## RuIr2Co [I4/mmm]
DFT-HSE06 results
density of states within about 0.2 eV of the Fermi energy: 0.671 states/eV per atom
spin polarisation of the electronic states near the Fermi level: 11.37 %
maximum site-projected spin moment: 2.240 μ_B

## Ti5Ru6Sb [Immm], (001) face, 19.6-Å-thick slab
DFT-PBEsol results
density of states within about 0.2 eV of the Fermi energy: 0.524 states/eV per atom